Calculated properties

Formula, System, Theory, Remark, Result
wet-etch step in which aqueous F⁻ together with NH4⁺ breaks the Si-Ge bond of SiH(GeH3)2-GeH3 (cluster model for SiGe), "3 more waters included explicitly, 1 mol dm⁻³ etchant with its components already associated, proceeds associatively", ωB97M-V/SMD//B3LYP-D4, "this method missed its lab check; no saddle was found, so a constrained structure stands in for it", "Gibbs energy of the second transition state relative to the separated reactants (Si-Ge breaks, 25 °C) 84.1 kJ/mol"
rock-salt MgO supercell with 2 of its 16 Mg atoms replaced by Cd, "one quasi-random cell, stress-free, space group Fmmm, pseudocubic axes a ≤ b ≤ c, single domain at 0 K and fixed strain", DFT (LDA), "the same calculation in r2SCAN+rVV10 missed its lab check; r2SCAN+rVV10 misses the rise in permittivity seen in real (Be,Mg)O films", mean static permittivity 11.6; static permittivity along a 11.5; static permittivity along b 11.5; static permittivity along c 11.7